Computed values

Task: estimate the HSE06 result for V_Ge near the SiO₂/Si₀.₇₅Ge₀.₂₅(001) interface with Si₀.₇₅Ge₀.₂₅ coherently strained to Si (at a depth of 2.1 Å in the Si₀.₇₅Ge₀.₂₅ from interface 1, with 1 Ge + 3 Si as nearest neighbors) (remark: one site in one model; one charge is only metastable; the defect moves or rebonds away from this site; includes a wider rearrangement of the stack; its rebonding leaves an atom further out short of a bond; not converged with the cell's size; this method missed its lab check; includes rebonding).
Answer: reorganization energy in the final charge state, q = +2 → +1 0.19 eV and mass-weighted atomic displacement on charge capture or emission, ΔQ (+2/+1) 16.5 amu^½ Å

Q: What does ωB97X-D3(BJ) give for the formation of CoH(CH₂CHCH₂)(CH₃)(CO)₂ from Co(CH₂CHCH₂)(CO)₂ and CH₄ by gas-phase oxidative addition?
A: The activation entropy ΔS‡ at 298 K and 1 bar for the singlet pathway from isolated reactants is -148.2 J/(mol K) and the ΔZPE‡ (singlet, relative to separated reactants) is 1.4 kJ mol⁻¹.

Q: What does transition-state theory on rev-vdW-DF2//r2SCAN+rVV10 give for the ligand transfer F* + B(CH3)3 → CH3* + BF(CH3)2, which hands CH3 to a top Zn atom (originally bonded to 5 F) on ZnF2(110) (1.65 nm² cell) (remark: r2SCAN+rVV10 missed its lab check on barriers; the products lie above the transition state)?
A: The log10 of the first-order rate constant in s⁻¹ for reaction of the adsorbed reactant at 150 °C is 1.9, the log10 of the first-order rate constant in s⁻¹ for reaction of the adsorbed reactant at 250 °C is 3.9 and the log10 of the first-order rate constant in s⁻¹ for reaction of the adsorbed reactant at 350 °C is 5.3.

Task: estimate the r2SCAN result for substitutional Nb on the Si site at the C core of the basal 90° Shockley partial dislocation in hexagonal SiC in P6₃mc (4H polytype, Burgers vector 1/3⟨1-100⟩, line along ⟨11-20⟩, glide plane (0001), core structure: glide set, with the double-period reconstruction, one defect per 12.3 Å of line) (remark: this method missed its lab check in Si; an electronic state is unsure).
Answer: binding energy to the dislocation (positive = attractive) at a Fermi level 0.48 eV above the VBM 0.94 eV and binding energy to the dislocation (positive = attractive) at a Fermi level 2.4 eV above the VBM 3.10 eV

Task: estimate the harmonic transition-state theory on r2SCAN+rVV10//rev-vdW-DF2 result for the reaction Ti(cyclo[CCHCHCHCH])* → Ti* + cyclo[CCHCHCHCH]* on N/Ti-terminated TiN(100) (remark: the same calculation in rev-vdW-DF2 missed its lab check on barriers).
Answer: decadic logarithm of the forward rate coefficient in s⁻¹ at 200 °C -20.0, decadic logarithm of the forward rate coefficient in s⁻¹ at 300 °C -14.1, decadic logarithm of the forward rate coefficient in s⁻¹ at 400 °C -9.9 and common logarithm of the rate constant of the back reaction in s⁻¹ per site, at 300 °C and unit coverages 9.8

Task: estimate the r2SCAN+rVV10 result for a surface W atom (bonded to 10 W, and to N of the adsorbate; 0.2 Å above the adsorbate-free surface's top heavy atom; one of 3 alike) beside intact adsorbed Ti(NMe2)4 on clean (110) surface of tungsten (surface coverage 0.88 nm⁻²) (remark: at best metastable, as a reacted form is lower).
Answer: minimum bond distance r_min(W–W) 2.73 Å, longest W-W bond distance 3.22 Å and d(W–N_ads) 2.24 Å

Q: What does PBEsol on rescaled r2SCAN geometries give for a free-standing (001) slab, 1.42 nm thick, of tetragonal Os₂Al₃ in I4/mmm (10 atomic layers thick, Al surface and Os subsurface layers on each side, 1.26 Å apart before relaxation) (remark: this method missed its lab check on elements' work functions)?
A: The workfunction ϕ is 3.30 eV.

Q: What does r2SCAN give for a Zn atom (bonded to 4 O; to 5 O without the defect; 2.41 Å from the defect) at an O vacancy (charge +2; the missing O was bonded to 2 Ga and 2 Zn; nearest metals Ga at 2.1 Å, Ga at 2.3 Å, Zn at 2.4 Å, Zn at 2.7 Å and Ga at 3.6 Å) in a-GaZnO (Ga:Zn = 2:1) (remark: not checked against measurements; a learned potential made the glass; without the cell's charged background, about 0.2 eV higher per unit of positive charge; with the core hole its sign may differ)?
A: The initial-state Zn 1s binding energy relative to the average for zinc in the defect-free film is 0.51 eV and the defect-induced initial-state shift in the Zn 1s binding energy of the same atom is 0.39 eV.